Calculated properties

the reaction HCl* → Cl* + H* on Mo(110) precovered with 8.9 Cl per nm² (1.12 nm² cell) was studied in harmonic transition-state theory on r²SCAN+rVV10//rev-vdW-DF2 (remark: the same calculation in rev-vdW-DF2 missed its lab check on clean surfaces' barriers; the layer rearranges into a higher form than its reference, and a lower one may exist; the barrier may be too high, as the path starts above the reactants' lowest state), where its log10(k_rev/s⁻¹) at 300 °C, per site at unit coverages equals 0.8.
Within harmonic transition-state theory on r²SCAN+rVV10//rev-vdW-DF2, the reaction RuF* → Ru* + F* on Ru(0001) precovered with 9.8 NH per nm² (1.02 nm² cell) (remark: the same calculation in rev-vdW-DF2 missed its lab check on clean surfaces' barriers; the layer rearranges into a higher form than its reference, and a lower one may exist; the barrier may be too high, as the path starts above the reactants' lowest state) is found to have a log10(k_rev/s⁻¹) at 300 °C, per site at unit coverages of 7.0.